| formula | space group | case | method | result |
|---|---|---|---|---|
| trigonal Au1 Bi1 Cu1 Sn1 | P3m1, no. 156 | +1% isotropic strain within the (11-20) plane | DFT-r2SCAN | calculated band gap 0.00 eV |
| monoclinic Si11 Sn1 | Cm, no. 8 | same cell size and shape as GeSi₁₁ | DFT-PBE | calculated direct band gap 0.509 eV |